Computed values

| compound | system | functional | remark | harmonic frequency [cm-1] |
|---|---|---|---|---|
| amorphous SiO2 with 4.1 OH per nm² | band of the bend of OH bonded to Si (mixed with the motion of the slab's own bonds; the lower in wavenumber of 2 such; one mode per cell) at the reacting site before the step O-H* + Si2Cl6 → O-Si(SiCl3)Cl2* + HCl (SiCl3 = trichlorosilyl), 1.5 nm² cell | rev-vdW-DF2 | such values missed their lab check in r2SCAN+rVV10; one small patch, and a learned potential made the glass; less sure, as it couples to atoms that were held | 817 |